Compound; Symmetry; Theory; Result
Ag1 Al5; C2/m, monoclinic; DFT (PBE); bulk elastic modulus 82 GPa
Fe3 Mn1 Pd2 Pt2; Pmmm, orthorhombic; DFT (PBEsol); magnetic moment 1.65 μB per atom
Mo1 S4 Ta1; Cm, monoclinic; PBE+D3(BJ); "shortest center-to-vertex distance in the Mo coordination polyhedron 2.415 Å; d_max from Mo to its first coordination shell 2.420 Å"
WS3; Pm-3m; GFN1-xTB (tight binding); volume 25.4 Å^3/atom